DFT results

When ZnAuZr2 (I4/mmm) is calculated with vdW-DF3-opt2, the density of states within about 0.4 eV of the Fermi level is 0.970 states/eV per atom.

When Ir3Ba2O8 (C2/m) is calculated with OFR2 (remark: doubtful: the average over energy may be far from the value at the Fermi level itself, and can even change the other way), the density of states within about 0.4 eV of the Fermi level is 0.470 states/eV per atom.

We ran GGA-PBEsol on P substituting for As in NpAs (Fm-3m) (1 in 16) and found that its density of states within about 0.4 eV of the Fermi level is 3.134 states/eV per atom, its spin polarisation near the Fermi level is 89.88 %, its net spin moment of the cell is 60.8 μB and its largest spin moment on one atom is 3.366 μB.

We ran BLYP on La5Si3O (P63/mcm) and found that its density of states within about 0.4 eV of the Fermi level is 0.668 states/eV per atom.